First-principles data

K2MnV2O7 (P-421m), (001) surface, ending in 2 K over 2 O / r²SCAN+U / computed surface gap 2.45 eV